Computed values

According to harmonic transition-state theory on RPBE//rev-vdW-DF2, the reaction Ir(MeCp)(chd)* → Ir(cyclo[CH2CHCHCHCHCH])(MeCp)* + H* on Ir(111) (chd: 1,3-cyclohexadiene) (remark: an adsorbate's ring lies on the surface, and has nearly left its metal) has a log10(k_rev/s⁻¹) at 300 °C, per site at unit coverages of 3.3.
According to r2SCAN, an O atom (bonded to 2 In and 2 Zn; 3.37 Å from the defect) at an O vacancy holding one H (charge +1; as H on metal; the missing O was bonded to 1 Ga and 3 Zn; nearest metals Zn at 2.0 Å, Zn at 2.2 Å, Ga at 2.3 Å, Zn at 2.7 Å and Zn at 3.3 Å) in amorphous phase of In-Ga-Zn-O with 2:1:2 cation stoichiometry (remark: not checked against measurements; a learned potential made the glass; without the cell's charged background, about 0.2 eV higher per unit of positive charge; with the core hole its sign may differ) has an initial-state O 1s core-level binding energy shift relative to the O average in the defect-free film of -0.38 eV and an O 1s binding energy shift in the initial-state approximation, relative to the same atom without the defect of 0.00 eV.
At the TASK on r2SCAN geometries level, the P-4m2 phase of InAlP2 with magnesium substituted for 6.25% of its aluminum atoms (6.8×10²⁰ dopants per cm³) (atomically ordered alloy, neutral dopants on a regular lattice, r2SCAN cell of the dopant-free crystal, SOC off) (remark: not checked against measurements) shows a number of delocalised holes introduced per dopant of 1.
At the harmonic transition-state theory on rev-vdW-DF2 level, the surface reaction MoO2Br2_ad → MoO2Br_ad + Br_ad on Si-terminated Mo3Si(110) in the presence of 14.8 coadsorbed H per nm² (supercell area of 1.35 nm²) (remark: this method missed its lab check on clean surfaces' barriers; the barrier may be too high, as the path starts above the reactants' lowest state; the layer rearranges into a higher form than its reference, and a lower one may exist; may be too fast, as any rise to the separated fragments isn't counted) shows a decadic logarithm of the reactive sticking coefficient at 300 °C in the absence of blocking by the layer of 0.0.
According to r2SCAN, a C vacancy near the SiO2 interface on both polar faces of 4H-SiC (model 3) (3.2 Å into 4H-SiC from interface 2 (C face, (000-1), 4H-SiC/SiO2), site bonded to 4 Si) (remark: one site in one model; shallow levels aren't counted; a nearby site is lower; a lower state of another sort isn't counted; includes a wider rearrangement of the stack; the carrier is trapped on other atoms nearby; involves a charge that breaks a bond of the interface's own) has a thermodynamically stable charge state with EF at the 4H-SiC valence band maximum of 2 e and a stable charge state at the CBM of 4H-SiC of -2 e.
According to r2SCAN, magnesium in place of an nickel atom in amorphous Ni50Zr50 (averaged over sites) (remark: this method missed its lab check; a learned potential made the glass; only 1 site gave a value; sites were chosen for an easy hop of the host's atom) has an excess activation energy of vacancy-mediated hopping over Ni's own (hop barrier difference less vacancy binding) of -0.61 eV.
At the HSE06 level, a Li substitutional on Al in ordered Ga0.125Al0.875N [Cm] (alloy with ordered site occupancy, 2a crystallographic site with 4 adjacent nitrogen atoms, 1.90 Å away on average) (remark: a lower state may be missing) shows a ZPL of the conduction-band-to-defect transition (initial charge state -1) of 3.49 eV, a relaxation energy E_rel (electron capture, initial charge -1) of 0.80 eV, an average vibrational quantum for electron capture by a centre of charge -1 of 76 meV, a lower bound to the Huang-Rhys S factor for electron capture at a centre in charge state -1 of 10.5, a classical barrier for nonradiative electron capture in the -1 charge state of 2.27 eV and a luminescence peak if a centre of charge -1 captures an electron radiatively of 2.69 eV.
According to transition-state theory on RPBE//r2SCAN+rVV10, the reaction CBr4(g) → CBr3* + Br* (dissociative adsorption; CBr3 goes to the Sb atom and Br to the In atom) at two bonded surface atoms (bare In and bare Sb) on clean InSb (110) facet (1.80 nm² supercell) (remark: r2SCAN+rVV10 missed its lab check on barriers; its electronic state is in doubt; this method's largest rise lies between other states) has a log10 of the rate in s⁻¹ per unoccupied site for gas-phase reactant at 1 Torr crossing the barrier at 300 °C of -2.3, a log10 of the rate in s⁻¹ per unoccupied site for gas-phase reactant at 1 Torr crossing the barrier at 400 °C of -1.6 and a log10 of the rate in s⁻¹ per unoccupied site for gas-phase reactant at 1 Torr crossing the barrier at 500 °C of -1.0.
At the r2SCAN level, As at the Σ17 (530)[001] STGB in bcc Mo (energetically preferred site, 0.87 nm² of boundary area per solute atom) shows a closest As-Mo separation at the solute atom of 2.45 angstrom, a Bader charge of the As solute of -0.90 e and a site volume of the As solute from Voronoi tessellation of 15.9 Å3.
According to B3LYP-D4/C-PCM, INT2 for Ge–Si bond cleavage in Ge(OH)F2-SiH3 (SiGe cluster model) by aqueous HF2⁻ (3 further explicit waters, etchant at 1 mol/L, associative path; at this point: adduct) has a Ge(central)–Si(leaving) bond length of 2.405 angstrom.
According to LAK on r2SCAN geometries, an H atom (of a hydroxyl; nearest O at 0.991 and 1.74 Å; its O has In at 2.14 Å (which has 6 O), In at 2.16 Å (5 O)) at interstitial H (charge -1; as a hydroxyl; nearest metals Ga at 2.4 Å, In at 2.4 Å, In at 2.5 Å, In at 2.7 Å and In at 3.5 Å) in non-crystalline In-Ga oxide of metal composition In:Ga = 3:1 (remark: such values missed their lab check, which had only other elements; a learned potential made the glass; metals trap two of the electrons, and in HSE06 such forms are almost never as stable as charge +1; includes a lasting rearrangement of the glass) has a nuclear quadrupole coupling constant C_Q of ²H of 0.212 MHz and an EFG asymmetry parameter η of 0.09.
At the HISS + one-dimensional multiphonon theory with HSE06 coupling level, interstitial H paired with a native O interstitial in bixbyite In2O3 [Ia-3] (net magnetization 1 μB (q = +2), 0 μB (q = +1), metastable geometry for q = +1) (remark: the pair isn't bound at some charges; other routes probably dominate; such values missed their lab check badly, and real capture can be far faster) shows a direct NMP electron capture cross section, 300 K, charge state +2 of 1e-15 cm².
According to LC-ωPBE-D3(BJ)/SMD//B3LYP-D4, the aqueous oxidation of the Ge-Ge bond of GeH3-GeH3 (a cluster model of germanium) by peracetic acid with HF (3 further explicit waters, etchant at 1 mol/L, its parts already together, one-step oxidation) (remark: this method missed its lab check; B3LYP-D4 and ωB97M-V disagree, so the saddle may be misplaced; ωB97M-V's barriers for Ge and SiGe are far above those from measured etch rates) has a Gibbs energy of activation at 25 °C taken as the largest increase from the reactants or any preceding minimum of 183.1 kJ/mol and a log10 of the Eyring rate constant per bond (s⁻¹) at 25 °C and 1 M preassociated etchant of -19.3.
According to r2SCAN+rVV10, a surface O atom (bonded to 2 H and 3 Mg; donating 2 H bonds to O; 0.3 Å above the adsorbate-free surface's top heavy atom) beside reacted WF6 (split into F5OW (with O from the slab, with no bond to the surface) and F (on Mg)) on hydroxyl-covered MgO(111) bearing 13.1 bridge-bonded OH per nm² (coverage 1.09 × 10¹⁴ cm⁻²) (remark: other products may be lower) has a minimum O–H bond length of 0.99 angstrom, a largest bonded O–H distance of 1.01 angstrom, a minimum O–Mg bond length of 2.16 angstrom, a largest bonded O–Mg distance of 2.35 angstrom and a shortest donated H···O hydrogen-bond length of 1.62 angstrom.
At the r2SCAN level, polar orthorhombic (Pca21) HfO2 with Sc on 9.38% of the cation sites and V on 9.38% of the cation sites (stress-free, Hf26Sc3V3O64 SQS supercell, one configuration) shows a mean static relative permittivity at constant strain of 28.4, an εa at fixed strain (static, long axis) of 25.6, a b-axis static k value at fixed strain of 29.1 and a static dielectric tensor component ε33 at fixed strain, with 3 along the polar axis c of 30.4.
According to RPBE, diffusion of the interstitial H along the Σ7 (321)[-111] symmetric tilt grain boundary in CsCl-type NiAl (remark: not checked against measurements) has a ΔE_seg (reference: same defect in bulk NiAl, negative = segregation favored) of -0.47 eV.
At the LAK on r2SCAN geometries level, a Ga atom (bonded to 4 O; 3.00 Å from the defect) at an O vacancy with one H 3.8 Å away (charge -1; as H on metal; the missing O was bonded to 2 Ga and 1 Zn; the metals nearest to the vacant site are Zn at 1.7 Å, Ga at 1.8 Å, Zn at 2.1 Å, Zn at 2.4 Å and Zn at 2.8 Å) in amorphous Ga-Zn oxide (Ga:Zn = 1:2) (remark: such values missed their lab check; a learned potential made the glass; metals trap two of the electrons, and in HSE06 such forms are almost never as stable as charge +1) shows a ⁷¹Ga quadrupole coupling constant (C_Q) of 28.1 MHz.
At the r2SCAN+rVV10 level, a C atom (bonded to 3 H and C) of intact adsorbed EtOH on hydroxylated (001) surface of monoclinic HfO2 with 7.6 bridging OH groups per nm² (coverage 0.95 × 10¹⁴ cm⁻²) shows a carbon–hydrogen bond length of 1.09 angstrom, a d(C–C) of 1.51 angstrom and a height h above the top non-H atom of the adsorbate-free slab of 2.6 angstrom.
At the DD-r2SCAN level, the Ge vacancy in α-quartz GeO2 [P3121] (net magnetization 0 μB (q = 0), 1 μB (q = -1), metastable geometry for q = -1) (remark: one charge is never the lowest (negative U)) shows a trap level Et − Ev (0/-1) of 6.47 eV and a trap depth Ec − Et (0/-1) of 1.36 eV.
According to r2SCAN on HSE06 geometries, La on Hf's site next to Y on Hf's site in HfZrO4 [Pc] (polar orthorhombic phase, Hf and Zr in alternate (001) planes, charge -1, spin 1/2, about C1 symmetry, nucleus: O with 1 Zr at 2.07 Å, 1 O at 2.13 Å, 1 Y at 2.22 Å and 1 La at 2.29 Å, with the most spin) (remark: this charge is never the stable one; in a test radical the isotropic part was over 25% off the all-electron value) has an isotropic hyperfine interaction with the oxygen-17 nucleus of -81.5 MHz and an axial component of the ¹⁷O hyperfine tensor, (A∥ − A_iso)/2 of -82.6 MHz.
According to PBEsol on r2SCAN geometries, interstitial Mo in HfB2 [P6/mmm] (remark: not checked against measurements; may not be converged with the cell's size; it pushes an atom of B off its site) has a solution energy of Mo relative to bulk Mo of 13.17 eV.
At the rev-vdW-DF2 level, the band of the skeletal bend at CH bonded to two C and Rh (mixed with the antisymmetric Rh-C stretch of CH bonded to two C and Rh; Rh-C stretch of CH bonded to two C and Rh; the 3rd highest in wavenumber of 3 such; one mode per cell) at the reacting site before the step C5H5* + H* → CpH (earlier: CpH dissociates at a bond to H) on uncovered (111) face of rhodium (1.0 nm² surface cell) (remark: such values missed their lab check in r2SCAN+rVV10) shows a harm. freq. of 387 cm-1.
According to harmonic transition-state theory on r2SCAN+rVV10//rev-vdW-DF2, the surface step TaCl5* + H* → TaCl4* + HCl* on the Si-terminated TaSi2(10-12) surface carrying 13.8 preadsorbed H per nm² (supercell area of 1.53 nm²) (remark: the same calculation in rev-vdW-DF2 missed its lab check on clean surfaces' barriers; the surface itself rearranges; the layer rearranges into a higher form than its reference, and a lower one may exist; the barrier may be too low, as DFT didn't follow the whole path; DFT didn't follow the whole path; may be too fast, as any rise to the separated fragments isn't counted) has a log10 of the site-normalized forward rate constant in s⁻¹ at unit coverages, 200 °C of -7.1, a log10 of the site-normalized forward rate constant in s⁻¹ at unit coverages, 300 °C of -3.5 and a log10 of the site-normalized forward rate constant in s⁻¹ at unit coverages, 400 °C of -1.0.
According to optB88-vdW//rev-vdW-DF2, the reaction CH3OH* → CH3O* + H* on Ru(10-15) precovered with 1.2 dmbd per nm² (1.69 nm² cell, dmbd: 2,3-dimethylbutadiene) (remark: the same calculation in rev-vdW-DF2 missed its lab check on clean surfaces' barriers) has a reaction barrier measured from the adsorbed reactant of 0.47 eV and a reverse activation energy relative to the separately adsorbed products of 1.44 eV.